| formula | functional | result |
|---|---|---|
| Pb₂ZrTiO₆(110) [perovskite (100)] covered by NiO(100) | r2SCAN+rVV10 | work of separation 2.30 J/m²; shortest distance across 2.10 Å; interface dipole 0.582 eV |
| BeF₂(10-11) covered by SrF₂(110) | r2SCAN+rVV10 | work of separation 0.770 J/m²; shortest distance across 1.49 Å; interface dipole -1.23 eV |
| TiSi₂(111) [Fddd] covered by MoN(10-11) | r2SCAN+rVV10 | work of separation 2.76 J/m²; shortest distance across 1.76 Å; contact potential -0.701 eV |
| Ag₂GeS₃(100) covered by SrS(100) | r2SCAN+rVV10 | work of separation 0.452 J/m²; shortest distance across 2.49 Å; interface dipole -0.955 eV |
| CuGaSe₂(110) covered by InI(111) | r2SCAN+rVV10 | work of separation 0.466 J/m²; shortest distance across 2.67 Å; interface dipole -0.435 eV |
| RbHoO₂(10-11) covered by Rb₂O(111), lattice match 2 | r2SCAN+rVV10 | work of separation 0.447 J/m²; shortest distance across 2.58 Å; interface dipole 0.780 eV |
| hexagonal ZnS(10-10) [4H polytype] covered by ε-GaSe(0001), lattice match 3 | r2SCAN+rVV10 | work of separation 0.272 J/m²; shortest distance across 2.77 Å; interface dipole -0.657 eV |
| ZnGeN₂(010) covered by cubic ZnS(110), lattice match 2 | r2SCAN+rVV10 | work of separation 0.892 J/m²; shortest distance across 1.97 Å; interface dipole 0.455 eV |